Compound  Case  Functional  Remark  Mean size of the quadrupole coupling C_Q of ¹¹⁵In (mean over 7 quenched samples) [MHz]  Mean size of the quadrupole coupling C_Q of ¹¹⁵In (lowest of 7 quenched samples) [MHz]  Mean size of the quadrupole coupling C_Q of ¹¹⁵In (highest of 7 quenched samples) [MHz]  Scatter (1σ) of the mean size of the quadrupole coupling C_Q of ¹¹⁵In (over 7 quenched samples) [MHz]
non-crystalline In–Ga–Zn oxide with [In]:[Ga]:[Zn] = 4:1:1  defect-free  HSE06 on r2SCAN geometries  such values missed their lab check, which had only other elements; a learned potential made the glass  210  195  225  10
amorphous In2O3 (a-In2O3)  defect-free  r2SCAN with semicore states  such values missed their lab check, which had only other elements; a learned potential made the glass  212  204  221  6